Simulation summary

He migration by the interstitial mechanism in TiSi [Pnma] (at the highest saddle for diffusion in three dimensions, He next to 1 Ti and 1 Si) was studied in r²SCAN, where its closest He-Ti contact equals 1.62 Å, its closest He-Si contact equals 2.01 Å, its d(He–nearest ideal Ti site) equals 1.16 Å and its helium hopping distance equals 3.40 Å.